{"formula": "PbBi2Se4", "case": "free-standing 2D crystal", "xc": "SCAN", "ionization potential [eV]": 6.13}
{"formula": "Ca8ZnCdO10", "sg": "R-3m", "xc": "GGA-PBE", "hole mass (harmonic mean over directions) [m_e]": 1.163}
{"formula": "Cd2PbSSe2", "sg": "I-4m2, No. 119", "xc": "SevenNet-l3i5 (machine-learned potential)", "lowest optical phonon at the zone centre (negative if imaginary) [cm⁻¹]": 24.74}
{"formula": "WMo2SnTe8", "case": "free-standing 2D crystal", "xc": "PBE+D3(BJ)", "density of states within about 0.2 eV of the Fermi level [states/eV per atom]": 0.445}